The C vacancy at the Si core of the 90° Shockley partial in SiC (space group F-43m) (Burgers vector 1/6⟨112⟩, line along ⟨110⟩, glide plane (111), core structure: glide set, with the double-period reconstruction, one defect per 12.3 Å of line) was studied in HSE06 on r²SCAN geometries (remark: the same calculation in r2SCAN missed its lab check in Si), where its binding energy to the dislocation (positive if they attract, Fermi level 0.64 eV above the valence band) equals 1.30 eV and its binding energy to the dislocation (positive if they attract, Fermi level 2.23 eV above the valence band) equals 2.52 eV. Within DFT (r2SCAN), interstitial Ag at the 90° Shockley partial in Si (space group Fd-3m) (Burgers vector 1/6⟨112⟩, line along ⟨110⟩, glide plane (111), core structure: glide set, with the double-period reconstruction, one defect per 15.4 Å of line) (remark: this method missed its lab check) is found to have a binding energy to the dislocation (positive if they attract, Fermi level 0.07 eV above the valence band) of 1.01 eV and a binding energy to the dislocation (positive if they attract, Fermi level 0.59 eV above the valence band) of 1.01 eV.